formula & space group & system & functional & remark & result \\
\hline
reaction H2* → 2 H* on Ru(10-15) precovered with 1.2 cymene per nm² & - & 1.69 nm² cell, cymene: p-cymene & rev-vdW-DF2 & this method missed its lab check on clean surfaces' barriers; an adsorbed state may be short-lived; it may split as it lands & Ea from the adsorbed reactant 0.01 eV \\
amorphous multicomponent oxide with In, Ga and Zn cations in a mole ratio of 1:1:4 & - & Zn atom (bonded to 4 O; 2.35 Å from the defect) at interstitial H (charge -1; as H on metal; nearest metals In at 1.8 Å, In at 2.1 Å, Zn at 2.2 Å, Zn at 2.4 Å and Zn at 3.2 Å) & LAK on r²SCAN geometries & such values missed their lab check; a learned potential made the glass; usually not the lowest form at this charge & ⁶⁷Zn quadrupolar coupling constant C_Q -19.0 MHz \\
Al(CH3)2Cl adsorbed on the mixed aluminum/cobalt-terminated (110) face of CoAl already covered with 6.6 CH3 species per square nanometer & - & 0.91 nm² surface supercell & RPBE//rev-vdW-DF2 & the same calculation in rev-vdW-DF2 missed its lab check on clean surfaces; the layer rearranges into a higher form than its reference, and a lower one may exist; an adsorbed state may be short-lived; it may split as it lands & change in E_ads with respect to the pristine surface (positive = less strongly bound) 1.74 eV \\
Hf(NMe2)4 adsorbed on hydroxylated monoclinic ZrO2(001), with 7.5 bridging OH per nm² & - & coverage 0.93 per nm², reacted: HfC8H26N4 (with H2 from the surface, on O) & r²SCAN+rVV10 & not checked against measurements; other products may be lower & E_ads for reactive adsorption from the gas phase (negative if exothermic) -3.18 eV \\
ordered In0.25Al0.75P & #215 & Ge-for-P substitution, ordered phase of the alloy & DD-RSH-CAM & this method missed its lab check on levels & emission FWHM at 300 K for electron capture in charge state 0 0.33 eV \\
gallium arsenide & - & complex of a N-for-As substitution and a Zn-for-Ga substitution, net charge -1 e & r2SCAN & - & mean Bader charge per atom for 3 Ga atoms lying 2.5 Å from the defect center 0.89 e; mean Bader charge per atom for 3 As atoms lying 3.2 Å from the defect center -0.68 e; mean Bader charge per atom for 5 As atoms lying 4.0 Å from the defect center -0.68 e; mean Bader charge per atom for 5 Ga atoms lying 4.3 Å from the defect center 0.65 e; mean Bader charge per atom for 3 As atoms lying 4.7 Å from the defect center -0.68 e \\
wurtzite ZnO & P63mc & In on Zn's site next to interstitial H, net spin 1 μB at charge +1 and 0 μB at charge 0, in a metastable form at charge +1 & DD-r²SCAN & one charge is never the lowest (negative U); the pair isn't bound at some charges; such barriers missed their lab check, and real ones can be far lower & electron capture barrier Eb (classical, CCD, initial charge state q = +1) 0.05 eV; Marcus barrier for electron capture in charge state +1 0.08 eV; Eb,p (classical, CC diagram, q = 0 before capture) 0.29 eV; ΔEb for h⁺ capture (Marcus), initial charge state 0 0.09 eV \\
germanium & - & Cr at a substitutional site, at the measured lattice, charge -1, spin 3/2, about C3v symmetry, nucleus: Ge with 4 Ge at 2.42 to 2.45 Å, 4.12 Å from the atom with the most spin, mean of 3 alike & DD-PBE0 on HSE06 geometries & may be spin-contaminated; sensitive to the k-mesh & Voronoi spin population of the atom 0.013 electrons \\
p(2×2)-reconstructed Si(100) (initially bare, buckled dimers) after an uptake of 13.5 F atoms nm⁻² & - & one impact of a neutral 25 eV H atom, perpendicular incidence, path 0.72 Å from F lying 1.0 Å above the top and 1.81 Å from Si lying 0.2 Å below the top, slab temperature 0 K, at the time of largest force on the projectile & RPBE on r²SCAN geometries & not checked against measurements; one trajectory, not a mean & E_pot relative to the resting slab plus the isolated projectile 14.92 eV \\
polar orthorhombic hafnia & #29 & complex of a Si-for-Hf substitution and a Ta-for-Hf substitution, charge +1, C1 symmetry, local vibrational mode: the highest of 3 & PBEsol at r²SCAN's lattice & its lab check passed, but had no case like this; the structure may be metastable in r2SCAN & ω_harm 815 cm^-1 \\
MgO & Fm-3m & Cr on Mg's site, charge +1, spin 3/2, about Oh symmetry, nucleus: Mg with 6 O at 2.08 to 2.12 Å, 2.99 Å from the atom with the most spin, mean of 12 alike & PBEsol on HSE06 geometries & the isotropic part lacks core polarization & isotropic HFCC of magnesium-25 -0.54 MHz; ²⁵Mg axial hyperfine parameter b (A∥ = a + 2b) -0.18 MHz \\
bare Cu(111) & - & O atom (bonded to C and Si; one of 2 alike) of intact adsorbed Si(OMe)4, coverage 1.14 per nm² & r²SCAN on r²SCAN+rVV10 geometries & - & Q_Bader of O (ground state) -1.38 e \\
dissociation of adsorbed HCOOH into adsorbed COOH and H on CH2CHCH2-precovered Ir(211) (1.8 CH2CHCH2 per nm²) & - & 1.09 nm² surface supercell & harmonic transition-state theory on rev-vdW-DF2 & this method missed its lab check on clean surfaces' barriers & lg(k_fwd/s⁻¹) at 200 °C 11.6; lg(k_fwd/s⁻¹) at 300 °C 11.8; lg(k_fwd/s⁻¹) at 400 °C 12.0; log10 of the reverse rate constant in s⁻¹ at 300 °C, per site at unit coverages 2.9 \\
aqueous-phase Si-N cleavage by HF + H3PO4 in Si(NH2)3-NHSiH3 (SiN cluster model) & - & extra explicit H2O: 3, etchant: 1 mol/L, preassociated, mechanism: associative & r²SCAN-D4/SMD//B3LYP-D4 & this method missed its lab check & relative Gibbs energy of transition state 5 (Si–N scission, 25 °C, separated reactants = 0) -91.8 kJ mol⁻¹ \\
amorphous In-Ga-Zn oxide (In:Ga:Zn = 1:4:1) & - & Zn atom (bonded to 4 O at 1.91 to 2.33 Å), defect-free, quenched sample 3 & r2SCAN & such values missed their lab check; a learned potential made the glass & ⁶⁷Zn quadrupolar coupling constant C_Q -42.2 MHz; asymmetry parameter of the nuclear quadrupole interaction 0.77 \\
pristine (0001) facet of α-phase Al2O3 & - & surface Al atom (bonded to 3 O, and to N of the adsorbate; 0.3 Å above the adsorbate-free surface's top heavy atom) beside intact adsorbed HNEtMe, areal coverage of 0.73 per square nanometer & HSE06 ΔSCF on r²SCAN+rVV10 geometries & - & XPS chemical shift of Al 2p3/2 from the substrate component -0.43 eV \\